Computed values

r²SCAN run on Zr3Al2N in P4132, (111) surface finished: γ_surf = 1.87 J/m²
r²SCAN run on (20-1) AgHg2InSe4 surface in Cm, no. 8 (remark: on the second side of (20−1), next to Hg and Se) finished: kinetic barrier to dissociative adsorption of H2 gas with the r2SCAN meta-GGA = 0.848 eV, energy of dissociatively adsorbed H2 with adjacent fragments, using the r²SCAN functional = 0.21 eV, E_TS for H2 dissociation in r2SCAN = 0.85 eV
r²SCAN run on SrLa4Si3O13 in P63, (0001) surface (remark: may be polar) finished: γ_surf = 1.75 J/m²
the study of a defect (r2SCAN+rVV10, against HSE06's band edges) run on Ag2SiSe3 in Cmc2_1, no. 36, Mn replacing Si finished: defect formation energy E_f (E_F at midgap, most favorable chemical potentials) = 0.45 eV
the study of a defect (r2SCAN, against HSE06's band edges) run on AgPS in Pnma, no. 62, Zn interstitial finished: defect formation energy E_f (E_F at midgap, most favorable chemical potentials) = 2.95 eV, interstitial formation energy at mid-gap (elemental reference) = 1.50 eV
r²SCAN run on NiAu3 in P4/mmm, no. 123 finished: shear modulus μ = 33 GPa, E = 93 GPa
HSE06 run on Sn2SeS in Pmc21 finished: calculated band gap E_g = 0.87 eV
r²SCAN run on Ag3Sn3Ge2P6 in I-43m, no. 217 finished: compression modulus = 63 GPa
r²SCAN run on Ti5Te in C2/m, no. 12 finished: compression modulus = 113 GPa
r2SCAN+rVV10 run on LaCu4Zn2 in I4/mmm, no. 139 finished: mean atomic volume = 15.1 Å³ per atom
r²SCAN run on CaSc2Au3 in P4/mmm, no. 123 finished: compression modulus = 89 GPa
r²SCAN run on YRu2RhB2 in Cmmm, no. 65 finished: theoretical density = 8.81 g/cm3, E_hull (compound itself excluded from the hull) = 4 meV/atom, E_coh = 6.37 eV atom⁻¹, total DOS at the Fermi energy = 0.52 per eV per atom